First-principles data

HBr on clean GaP(110), adsorbed as the whole molecule, 0.80 per square nanometre / r2SCAN+rVV10 (remark: at best metastable, as a reacted form is lower in r2SCAN+rVV10) / d_min(Br_ads-Ga_surf): 2.86 angstrom / largest-magnitude change in Br-H bond length on adsorption (signed): 0.012 angstrom